| Crystal | Symmetry | Theory | Bulk modulus B_0 [GPa] |
|---|---|---|---|
| In9GaBi2 | No. 123 | DFT (r2SCAN) | 41 |